Calculations on a substitutional Ag impurity at the Au site (Ag_Au) in rhombohedral AuPd (#166) (in-plane biaxial strain of -0.5%, (0001) orientation (pseudocubic {111}), 1-in-16 substitution) with PW91 (remark: doubtful) yield a density of states within about 0.4 eV of the Fermi energy of 0.604 states/eV per atom. With r²SCAN, we obtain for trigonal Zn2CaAsSb (#156) a density of states within about 0.4 eV of the Fermi energy of 0.029 states/eV per atom. Calculations on a substitutional Au impurity at the Pd site (Au_Pd) (next to 5 Pd and 5 Ti) in tetragonal Pd5Ti3 (#123) (1 out of 20) with PW91 yield a density of states within about 0.4 eV of the Fermi energy of 0.810 states/eV per atom. Calculations on a substitutional Te impurity at the Cl site (Te_Cl) in a sheet of Fe2AsCl (25% Te substitution) with WC yield a density of states within about 0.4 eV of the Fermi energy of 0.559 states/eV per atom, a spin polarization near the Fermi level of 23.98 %, a total spin moment ms of the cell of 17.65 μ_B and a highest spin magnetic moment among all atomic sites of 2.357 μ_B. Calculations on a neutral Cu-on-Se antisite (next to 1 Cu and 3 In) in CuIn5Se8 (F-43m) (28-atom cell) with r2SCAN+D3(BJ)-ATM yield a density of states within about 0.4 eV of the Fermi energy of 0.186 states/eV per atom. With rVV10, we obtain for triclinic GaIn3Se3S3 (#1) (remark: doubtful) a density of states within about 0.4 eV of the Fermi energy of 0.034 states/eV per atom. Calculations on Fe substituting for Cu (next to 12 Cu) in Cu3Ge (P-6m2) (8.33% Fe) with GGA-PBEsol yield a density of states within about 0.4 eV of the Fermi energy of 0.513 states/eV per atom, a spin polarization near the Fermi level of -33.89 %, a total spin moment ms of the cell of 2.631 μ_B and a highest spin magnetic moment among all atomic sites of 2.673 μ_B. With revPBE, we obtain for a substitutional Ga impurity at the Si site (Ga_Si) (site 3 of 4) in orthorhombic ordered Hf0.5Ti0.5Si2 (#38) (12.5% Ga substitution) a density of states within about 0.4 eV of the Fermi energy of 0.257 states/eV per atom. Calculations on rhombohedral AlBiTi2O6 (#146) with optB86b-vdW+U yield a density of states within about 0.4 eV of the Fermi energy of 0.334 states/eV per atom, a spin polarization near the Fermi level of 43.22 % and a highest spin magnetic moment among all atomic sites of 0.844 μ_B. Calculations on rhombohedral NdLaH6 (#166) with LDA yield a density of states within about 0.4 eV of the Fermi energy of 0.828 states/eV per atom, a spin polarization near the Fermi level of 97.24 % and a highest spin magnetic moment among all atomic sites of 2.946 μ_B. With rev-vdW-DF2, we obtain for N substituting for O (site 6 of 8) in W2TiMoO8 (Cm) (6.25% N) a density of states within about 0.4 eV of the Fermi energy of 0.224 states/eV per atom. With r²SCAN, we obtain for a neutral Al monovacancy (V_Al) in trigonal Al2Ti4CN (#164) (32 atoms per supercell) a density of states within about 0.4 eV of the Fermi energy of 0.513 states/eV per atom.